Simulation summary

Within r2SCAN+D3(BJ), a neutral Mo vacancy (site 1 of 2) in WMo3Se8 (space group P-6m2) (36-atom cell) is found to have an average outward displacement of the defect's nearest neighbors of 0.012 angstrom and a maximum displacement of a host atom from its unrelaxed position of 0.030 angstrom.
A (11-20) slab of trigonal tungsten aluminum nitride WAlN₂ (space group P3m1) (7.5-Å-thick slab) was studied in GGA-PBE, where its density of states N(E) averaged over approximately EF ± 0.2 eV equals 0.175 states/eV per atom.
Within DFT-LDA, Pd (space group Fm-3m) (remark: doubtful) is found to have a density of states N(E) averaged over approximately EF ± 0.4 eV of 1.579 states/eV per atom.
Within PW91, Fe5Rh2Pd3 (space group P4/mmm) is found to have a magnetization M of 1.7 μB/atom.
Within GGA-PBE, monoclinic GeCSi₆ (space group Pm) is found to have a theoretical density of 2.932 g/cm³, a nearest-neighbor distance averaged over all atoms of 2.161 angstrom, a length of lattice vector a of 6.092 angstrom, a b of 3.656 angstrom, a c lattice constant of 6.437 angstrom and an interaxial angle β in the conventional cell of 90.47 degrees.
Within PBE+D3, hexagonal intermetallic KNaAu₄ (space group P6₃mc) (remark: doubtful: it includes the strain energy of another functional's geometry) is found to have a heat of formation of -0.2 eV atom⁻¹.
Within LDA (VWN), a sheet of beta-gallium selenide (space group P6₃/mmc) (3 layers thick) is found to have an electron effective mass of 0.12 m_0.
Neutral interstitial B in cubic intermetallic MoAl₁₂ (space group Im-3) (26 atoms/cell) was studied in r2SCAN meta-GGA, where its density of states N(E) averaged over approximately EF ± 0.4 eV equals 0.271 states/eV per atom.
rhombohedral Cd₄Hg₄Te₃SSe₄ (space group R3m) was studied in Stillinger-Weber (force field), where its G_VRH equals 20.98 GPa, its E_Hill equals 55.04 GPa, its C11 equals 78.31 GPa, its C12 equals 34.87 GPa, its C13 equals 32.17 GPa and its C33 equals 82.84 GPa.
Within r2SCAN+D3(BJ), rhombohedral Cd₄S₃Te (space group R-3m) (remark: doubtful) is found to have a density of states N(E) averaged over approximately EF ± 0.4 eV of 0.112 states/eV per atom.
Within GGA-PBEsol, the (11-20) surface of CdSnP2 (space group P3m1) (6.2 Å film) is found to have an ionization potential (IP) of 5.3 eV.
Within PBE+D3(BJ), trigonal PtAsBr (space group P3m1) is found to have a computed band gap of 0.0 eV.